According to r²SCAN, a neutral H interstitial defect (H<sub>i</sub>) in CHfNW (space group P3m1, no. 156) (36-atom cell) has a largest shift of a host atom of 0.060 Å. At the GGA-PBEsol level, delafossite AlAuO<sub>2</sub> (space group R-3m, no. 166) (remark: without LO-TO splitting) shows a highest zone-center phonon frequency of 705 cm-1. At the GGA-PBEsol level, the (111) surface of L12 Cu<sub>3</sub>Pd (space group Pm-3m, no. 221) (4.2 Å film) shows a mean distance to the nearest neighbour of 2.536 Å, a distance between the film's outermost nuclei of 2.072 Å and a shortest distance between two atoms of 2.528 Å. At the r²SCAN level, the (010) surface of YNbO4 (space group Imm2) (6.6 Å film) shows an ionization energy of 6.96 eV.